DFT results

Task: estimate the DFT-PBE result for a (010) slab of orthorhombic AlBN2 in No. 26 (15.0 Å thick layer).
Answer: CBM depth below vacuum 3.13 eV

Q: What does PBE+D3(BJ) give for a free-standing 2D crystal of trigonal CuSb2GaSe5 in No. 156 (layer count 2)?
A: The theoretical band gap Eg is 0.00 eV.

Task: estimate the MACE-MPA-0+D3(BJ) (machine-learned potential) result for rhombohedral In2AlGaO6 in No. 146.
Answer: arithmetic mean of the Voigt and Reuss shear moduli 82.07 GPa, Hill-averaged Young's modulus 214.9 GPa, maximum zone-centre phonon frequency ω_max of the modelled cell 646.0 cm⁻¹, InGaO3–InAlO3 mixing energy (R32 endmembers as reference) -1.772 meV per atom, Poisson's ratio from the Hill-averaged bulk and shear moduli 0.309 and isotropic aggregate VP 6.820 km/s

Task: estimate the SCAN result for the neutral point defect Cu(i) in hexagonal LiMnF3 in No. 182 (cell size N_atoms = 30) (remark: not the ground state).
Answer: net spin magnetic moment per cell 29 μ_B and maximum spin magnetic moment on a single atom 4.640 μ_B

Q: What does PET-OMat-S (machine-learned potential) give for the (001) surface of RbLiF2 in C2/c (7.7 Å film)?
A: The surface energy per unit area is 0.37 J m-2.

Q: What does DFT-PBEsol give for the (001) surface of Au in Fm-3m (8.3 Å film)?
A: The N(E) within ~0.2 eV of EF is 0.320 states/eV per atom.

Task: estimate the PW91 result for MnFePdNi5 in Amm2.
Answer: net magnetization 1.22 μB per atom

Q: What does DFT-PBEsol give for the point defect N(C) in zinc blende TiC (12.5% N substitution)?
A: The a-axis lattice constant is 4.663 Å, the doped-site bond distance d_avg, averaged over the 4 nearest neighbours is 2.003 Å and the relative change in mean atomic volume is -1.345 %.